First-principles data

Crystal, Symmetry, Case, Method, Remark, Result
cubic ordered In₀.₇₅Al₀.₂₅As, P4̄3m, "Ar interstitial (Arᵢ), an ordered alloy", r2SCAN+rVV10 with HSE06 band edges, the carriers may be the host's own; a charge may not be stable; a lower state may be missing, highest thermodynamically stable charge state 2 e; lowest stable net charge 0.00 e
monoclinic As₂Se₃, P2₁/c, "K atom occupying an As lattice site (K_As), on the 4e site with 3 Se neighbours at a mean 2.42 Å", r2SCAN+rVV10 with HSE06 band edges, a further charge may be stable, highest thermodynamically stable charge state 0.00 e; lowest stable net charge -2 e
Dy2O3, Ia-3, "Re on Dy's site, on the 8a site with 6 O neighbours at a mean 2.28 Å", DD-RSH-CAM, -, highest thermodynamically stable charge state 4 e; lowest stable net charge -1 e
ordered Hf₀.₅Zr₀.₅O₂, P2₁, "Bi atom occupying a Hf lattice site (Bi_Hf), an ordered alloy", DD-RSH-CAM, this method missed its lab check, highest thermodynamically stable charge state 1 e; lowest stable net charge -1 e
cubic ordered In₀.₂₅Al₀.₇₅As, P4̄3m, "Ge atom occupying an In lattice site (Ge_In), an ordered alloy", HSE06 hybrid DFT, a lower state may be missing; a further charge may be stable; this method missed its lab check, highest thermodynamically stable charge state 1 e
cubic ordered Ga₀.₂₅Al₀.₇₅P, P4̄3m, "Pd atom occupying an Al lattice site (Pd_Al), an ordered alloy", r2SCAN with HSE06 band edges, a charge may not be stable, highest thermodynamically stable charge state 2 e
cubic ordered In₀.₂₅Al₀.₇₅P, P4̄3m, "Bi atom occupying a P lattice site (Bi_P), an ordered alloy", DD-RSH-CAM, -, highest thermodynamically stable charge state 1 e; lowest stable net charge 0.00 e
triclinic ordered GeSe₀.₇₅S₀.₂₅, P1̄, "Ru interstitial (Ruᵢ), an ordered alloy", DD-RSH-CAM, a lower state may be missing; this method missed its lab check, highest thermodynamically stable charge state 2 e; lowest stable net charge -2 e
orthorhombic ordered Mg₀.₅Zn₀.₅O, Pmc2₁, "Mn atom occupying a Zn lattice site (Mn_Zn), an ordered alloy", r2SCAN with HSE06 band edges, this method missed its lab check, highest thermodynamically stable charge state 2 e; lowest stable net charge 0.00 e
zinc-blende ZnSe, F-43m, interstitial Ag, r2SCAN with HSE06 band edges, a lower state may be missing, highest thermodynamically stable charge state 1 e; lowest stable net charge 0.00 e
zinc-blende ZnS, F4̄3m, Ru interstitial (Ruᵢ), HSE06 hybrid DFT, a lower state may be missing; this method missed its lab check, highest thermodynamically stable charge state 2 e
B1 PbSe, -, Cr interstitial (Crᵢ), HSE06 hybrid DFT, a lower state may be missing; a charge may not be stable; a further charge may be stable; this method missed its lab check, highest thermodynamically stable charge state 2 e